First-principles data

According to r²SCAN, AuHf2B2 (Cmmm, No. 65) has a calculated band gap with spin-orbit coupling of 0.00 eV.